{"compound": "Zn3HfMg2", "space_group": "P4/mmm", "system": "(1 1 0) facet, 8.9 Å slab", "method": "r2SCAN", "surface energy σ [J/m2]": 1.15}
{"compound": "GaZnCo2Ir2Ti2", "space_group": "P-4m2", "system": "tungsten substituting for titanium (W_Ti) (site 2 of 2), 1 out of 8", "method": "PBEsol", "DOS within ~0.4 eV of EF [states/eV per atom]": 0.492, "spin polarisation in the vicinity of the Fermi level [%]": 44.09, "total magnetization of the cell [μ_B]": 6.078, "max. atomic spin moment ms [μ_B]": 0.857}
{"compound": "IrRuO4", "space_group": "I4_1md", "method": "LDA", "DOS within ~0.4 eV of EF [states/eV per atom]": 0.488}
{"compound": "Bi2NiF8", "system": "hafnium substituting for bismuth (Hf_Bi) in a sheet, 1 out of 6", "method": "r²SCAN+rVV10", "remark": "not the ground state", "E_vac − E_CBM [eV]": 4.20}
{"compound": "In3N2As", "space_group": "P3m1", "system": "carbon substituting for nitrogen (C_N) (site 1 of 2), 1 out of 8", "method": "r2SCAN", "lattice parameter along the a axis [Å]": 3.723, "cell length c [Å]": 9.621, "average of the 4 shortest interatomic distances from the doping site [Å]": 2.198, "ΔV_atom/V_atom [%]": -0.181}
{"compound": "Mg2TeO5", "space_group": "C2/c", "method": "MACE-MPA-0 (machine-learned potential)", "G_Hill [GPa]": 63.30, "aggregate Young's modulus Y (VRH) [GPa]": 162.8, "ν_VRH": 0.286}
{"compound": "K4CdCl6", "space_group": "R-3c", "system": "neutral Cd-on-K antisite (8-fold site), 44-atom cell", "method": "r2SCAN", "mean radial displacement of the defect's first coordination shell (positive outward) [Å]": -0.017, "largest displacement magnitude among host-lattice atoms [Å]": 0.108}
{"compound": "Al2Cu3Ni", "space_group": "P3m1", "system": "zinc substituting for aluminum (Zn_Al) (site 1 of 4), x_Zn = 8.33%", "method": "r2SCAN", "spin polarisation in the vicinity of the Fermi level [%]": -16.91, "max. atomic spin moment ms [μ_B]": 0.545}
{"compound": "V3Te", "space_group": "Pm-3n", "method": "PBEsol", "DOS within ~0.4 eV of EF [states/eV per atom]": 0.646, "G_Hill [GPa]": 109.1, "aggregate Young's modulus Y (VRH) [GPa]": 275.8, "elastic modulus C11 [GPa]": 365.0, "elastic modulus C12 [GPa]": 110.2, "elastic modulus C44 [GPa]": 98.31}
{"compound": "Ga4Cu3InO8", "space_group": "Pmm2", "system": "neutral vacancy on the oxygen sublattice (V_O) (site 2 of 4), 32-atom supercell", "method": "vdW-DF-cx", "calculated occupied-unoccupied gap [eV]": 0.000}
{"compound": "Al5Rh4Ti", "space_group": "P4/mmm", "method": "PET-OMAD-S (machine-learned potential)", "remark": "without LO-TO splitting", "highest Γ-point phonon frequency [cm⁻¹]": 385}
{"compound": "In2ZnTi9", "space_group": "P4/mmm", "system": "neutral vacancy on the indium sublattice (V_In), 24-site supercell, all Δμ = 0 relative to the elemental phases", "method": "r2SCAN", "formation energy [eV]": 3.79}
{"compound": "Ga8NAs7", "space_group": "R3", "method": "r2SCAN", "atomic volume [Å³ per atom]": 19.6}
{"compound": "HgCd3Se4", "space_group": "Amm2", "method": "HSE12", "calculated VBM–CBM gap [eV]": 1.30}
{"compound": "Al3RhRu2", "space_group": "P4/mmm", "system": "(1 1 0) facet, 6.3 Å slab", "method": "HISS+SOC", "calculated VBM–CBM gap [eV]": 0.00}
{"compound": "SnZn3Se4", "space_group": "I-42m", "method": "PET-OMAD-S (machine-learned potential)", "remark": "doubtful: the cell is unstable against strain in DFT", "elastic modulus C44 [GPa]": 8.13, "ν_VRH": 0.417, "polycrystalline longitudinal elastic wave velocity vl [km/s]": 3.584, "S-wave velocity of the polycrystalline material [km/s]": 1.353, "θD from the mean sound velocity [K]": 155.2}
{"compound": "Cu2Nb", "space_group": "P6/mmm", "system": "(10-10) facet, 11.0 Å slab", "method": "N12", "remark": "doubtful: it includes the strain energy of another functional's geometry", "surface energy σ [J/m2]": 2.35}
{"compound": "AlMoTaTi", "space_group": "P4mm", "system": "hafnium substituting for tantalum (Hf_Ta), 1 out of 8", "method": "MS1", "DOS within ~0.4 eV of EF [states/eV per atom]": 0.551}
{"compound": "HP-Bi2O3", "space_group": "P31c", "method": "DD-RSH-CAM", "calculated maximum gap around the Fermi energy [eV]": 3.077, "calculated occupied-unoccupied gap [eV]": 3.077, "lab value": "Bi2O3 (phase not stated): band gap 2.8 eV (n-type electrode)"}
{"compound": "ferroferric oxide (Fe3O4)", "space_group": "Fd-3m", "system": "molybdenum substituting for iron (Mo_Fe) (4-fold site), 1 out of 12", "method": "HSE06", "remark": "doubtful: it includes the strain energy of another functional's geometry", "substitution energy [eV]": -5.64}
{"compound": "InY4S2", "space_group": "P2_1/m", "system": "gallium substituting for indium (Ga_In), 1 out of 4", "method": "r2SCAN", "DOS within ~0.4 eV of EF [states/eV per atom]": 0.585}
{"compound": "Pt2Sn2S5Se3", "space_group": "Pm", "system": "phosphorus substituting for sulfur (P_S) (site 2 of 5), 1 out of 10", "method": "HSE06+D3(BJ)", "remark": "doubtful: the cell isn't fully relaxed", "calculated maximum gap around the Fermi energy [eV]": 0.201, "calculated occupied-unoccupied gap [eV]": 0.201, "total magnetization of the cell [μ_B]": 1, "max. atomic spin moment ms [μ_B]": 0.317}
{"compound": "MoWGe2Si2", "space_group": "Amm2", "method": "r2SCAN", "lattice parameter along the a axis [Å]": 4.616, "unit cell dimension b [Å]": 4.621, "cell length c [Å]": 7.993, "crystal density [g/cm^3]": 9.375, "nearest-neighbor distance averaged over all atoms [Å]": 2.621, "shortest interatomic distance [Å]": 2.612}
{"compound": "Au2Zr", "system": "thin (110)-oriented layer, thickness ≈ 10 Å, Ag substituted for the outermost Au", "method": "PBEsol", "nearest-neighbor distance averaged over all atoms [Å]": 2.866, "vertical distance between the top and bottom atoms [Å]": 7.556, "nearest-neighbor distance between a substituted site and the rest of the film [Å]": 2.898}
{"compound": "Ta3Li3O8N", "space_group": "P1", "system": "far configuration", "method": "r²SCAN+D3(BJ)-ATM", "total magnetization of the cell [μ_B]": 2, "max. atomic spin moment ms [μ_B]": 1.413}
{"compound": "Zn3Ag2Rh", "space_group": "P4/mmm", "method": "PBEsol", "atomic volume [Å³ per atom]": 14.5}
{"compound": "AuAgCs2Cl4F2", "space_group": "Fmmm", "method": "HSE06", "crystal density [g/cm^3]": 4.257, "nearest-neighbor distance averaged over all atoms [Å]": 2.479, "lattice parameter along the a axis [Å]": 9.683, "unit cell dimension b [Å]": 10.57, "cell length c [Å]": 11.44}
{"compound": "MnTiO4", "space_group": "Cccm", "system": "neutral hydrogen interstitial (H_i), 36-atom supercell", "method": "r²SCAN+rVV10", "total magnetization of the cell [μ_B]": 19, "max. atomic spin moment ms [μ_B]": 2.970}
{"compound": "TiSi2", "space_group": "P3212", "system": "Ni substituting for Ti, 1 in 9", "method": "HSE06", "DOS within ~0.4 eV of EF [states/eV per atom]": 0.299}
{"compound": "AuPdSrAs2", "system": "thin (100)-oriented layer, ≈9-Å-thick layer with the outermost Au substituted by Ag, indices in the ordered crystal's lattice basis", "method": "r2SCAN", "calculated VBM–CBM gap [eV]": 0.00}
{"compound": "AlPd6Ba2As", "space_group": "R-3m", "system": "indium substituting for aluminum (In_Al), 1 out of 4", "method": "r2SCAN", "DOS within ~0.4 eV of EF [states/eV per atom]": 0.347}
{"compound": "Ba2NaO6I", "space_group": "Fm-3m", "method": "WC", "atomic volume [Å³ per atom]": 14.6}